Calculated properties

Within Boltzmann transport at a constant relaxation time (r²SCAN's bands fitted to HSE06's, with spin-orbit coupling), Ag2ZnGeTe4 (I-4) (temperature: 600, bands: hse06, doping: 20) is found to have a Seebeck coefficient with 10²⁰ holes per cm³ at 600 K from the bands alone of 164 μV/K, a conductivity mass with 10²⁰ holes per cm³ at 600 K of 0.51 mₑ, a complexity factor with 10²⁰ holes per cm³ at 600 K of 1.8, a peak power factor with holes at 600 K for 10 fs of 16.3 μW/(cm K²), a peak power factor with holes at 600 K for 10 fs along the best axis of 16.7 μW/(cm K²) and a ratio of the best axis's peak power factor with holes at 600 K to the worst axis's at that doping of 1.1.